Computed values

compound; space group; case; theory; remark; formation energy [eV per atom]
BaPtBi3; Pmn2_1; -; HSE06; doubtful: it includes the strain energy of another functional's geometry; -0.57
Sc6Ru3Ir2; Immm; -; AM05; doubtful: it includes the strain energy of another functional's geometry; -0.58
SrCuO6I; P312; -; HSE06; doubtful: it includes the strain energy of another functional's geometry; -1.08
ScPtAg; P4/nmm; -; PBEsol; -; -0.72
K2CdSiTe4; I-42m; -; LDA; doubtful: it includes the strain energy of another functional's geometry; -0.57
SnAsSe3; R3m; sheet, 1 layer; PET-OMat-S (machine-learned potential); doubtful: it includes the strain energy of another functional's geometry; -0.22
Sc2Co3Si; P6_3/mmc; -; HSE06; doubtful: it includes the strain energy of another functional's geometry; -0.27
ErAgTe2; P-42_1m; -; r²SCAN; -; -1.15